HSE06 predicts that the ruthenium rhodium aluminum silicide RuRhAlSi in F-43m has a theoretical band gap of 0.00 eV. r²SCAN gives a neutral cobalt vacancy (13-fold site) in intermetallic Ti5Co6Cu in C2/m (supercell size: 24 atoms) a density of states within about 0.4 eV of the Fermi level of 0.758 states/eV per atom. LDA gives Sn5As4P in I4/mmm (remark: doubtful: it includes the strain energy of another functional's geometry) a formation energy of -0.03 eV per atom. r²SCAN predicts that a neutral Au vacancy (8-fold site) in Au4AgZn2Al in R-3m (32-atom cell, from the pure elements) has a formation energy of 0.58 eV. r2SCAN+D4+SOC gives the (11-20) facet of strontium silver phosphide SrAgP in P63/mmc (thickness t = 6.5 Å) (remark: doubtful: it includes the strain energy of another functional's geometry) a surface energy of 1.12 J/m². PBEsol+DMFT predicts that the (010) facet of palladium nickel phosphide PdNi2P in Cmcm (thickness t = 8.3 Å) has a largest lasting moment of a d shell in the paramagnet of 0.084 μB, a largest instantaneous moment of a d shell of 0.992 μB and a mass enhancement of the quasiparticles of 1.316. HISS predicts that the (110) facet of SrGeF6 (strontium hexafluorogermanate) in Fm-3m (thickness t = 8.9 Å) has a theoretical smallest direct gap of 7.861 eV. LDA gives a neutral titanium vacancy (site 2 of 6) in titanium oxide Ti4O in Pmmm (supercell size: 30 atoms) (remark: doubtful: the average over energy may be far from the value at the Fermi level itself, and can even change the other way) a density of states within about 0.4 eV of the Fermi level of 0.853 states/eV per atom. GGA-PBEsol gives the (100) surface of FeNbGe2 in P4/nmm (7.2 Å film) a work function of 4.44 eV. PET-OMAD-S (machine-learned potential) predicts that Ga7N3Sb3As in P1 has a volume of 18.7 Å³ per atom. r²SCAN predicts that the (001) facet of CrLiGe2O6 in C2/c (thickness t = 10.2 Å) has a magnetic moment of 0.30 μB per atom. HSE06 predicts that intermetallic Nb3CoBi in P21/m has a theoretical band gap of 0.00 eV. GGA-PBEsol gives BaCuZn2 in R3m a density of states within about 0.2 eV of the Fermi level of 0.592 states/eV per atom and a mean Fermi velocity of 5.217 10⁵ m/s. r²SCAN predicts that Nb2CN in Imm2 has a density of states within about 0.2 eV of the Fermi level of 0.500 states/eV per atom and a mean Fermi velocity of 3.519 10⁵ m/s. GGA-PBEsol gives Na substituting for Ba in Ba2OsInO6 in Fm-3m (1 in 6) (remark: not the ground state) a net spin moment of the cell of 8 μB and a largest spin moment on one atom of 1.354 μB. sX-LDA predicts that a bismuth substitutional on sulfur (site 3 of 3) in CdS (cadmium monosulfide) in R3m (1 out of 12) (remark: doubtful) has a net spin moment of the cell of 1 μB. GGA-PBEsol gives the (010) facet of titanium molybdenum niobium carbide TiMo2NbC4 in C2/m (thickness t = 6.1 Å) a work function of 4.19 eV. GGA-PBEsol gives the (110) facet of intermetallic Nd2Cu2Cd in Cmmm (thickness t = 4.0 Å) a theoretical band gap of 0.00 eV. HISS predicts that the (100) facet of intermetallic V5Ru2Fe in I4/mmm (thickness t = 10.3 Å) (remark: doubtful: it includes the strain energy of another functional's geometry) has a surface energy of 3.31 J/m². mBEEF gives a neutral yttrium vacancy in yttrium zirconium nitride YZrN2 in P4/mmm (32-atom simulation cell, with respect to the elemental phases) (remark: doubtful: it includes the strain energy of another functional's geometry) a formation energy of 4.17 eV. GGA-PBEsol gives a neutral zinc vacancy (site 2 of 4) in Zn7SSe6 in Imm2 (supercell size: 28 atoms) (remark: doubtful) a net spin moment of the cell of 0.228 μB and a largest spin moment on one atom of 0.073 μB. HSE06 predicts that a neutral platinum vacancy (site 2 of 4) in intermetallic Zr2Pt9Sn in P4/mmm (supercell size: 24 atoms) has a density of states within about 0.4 eV of the Fermi level of 0.160 states/eV per atom. PET-OMat-S (machine-learned potential) predicts that the (111) facet of intermetallic Mg3Ga in Pm-3m (thickness t = 12.4 Å) has a surface energy of 0.51 J/m². GGA-PBEsol predicts that Rb2InBiBr5Cl in P1 has a volume of 37.9 Å³ per atom. r²SCAN predicts that intermetallic ZrAg4 in C2/m has a bulk modulus of 108 GPa. r²SCAN gives Sc3Si5 in P31m a lattice constant a of 6.302 Å and a lattice constant c of 3.884 Å. LDA predicts that Pb3Sn2SeTe4 in I4/mmm has a volume of 30.5 Å³ per atom. vdW-DF3-opt1 predicts that a neutral molybdenum vacancy (site 1 of 4) in intermetallic TaMo15 in Pm-3m (32-atom host supercell, Ta-rich regime) (remark: doubtful: it includes the strain energy of another functional's geometry) has a formation energy of 3.39 eV. r²SCAN gives Sr2PdIn2Sn4 in I4/mmm a density of states within about 0.4 eV of the Fermi level of 0.466 states/eV per atom. BEEF-vdW predicts that a bismuth substitutional on antimony in Sc4SbTe3 in Cmmm (1 out of 4) has a density of states within about 0.4 eV of the Fermi level of 0.747 states/eV per atom. r²SCAN predicts that the magnesium iron oxide Mg3FeO4 in Pm-3m has a density of 4.250 g/cm³, a mean distance to the nearest neighbour of 2.112 Å, a lattice constant a of 4.223 Å, a mean distance from Fe to its 6 nearest neighbours of 2.112 Å and a mean distance from Mg to its 6 nearest neighbours of 2.112 Å. HSE06 gives the (11-20) surface of AgCu6 in R-3 (10.2 Å film) a theoretical band gap of 0.00 eV.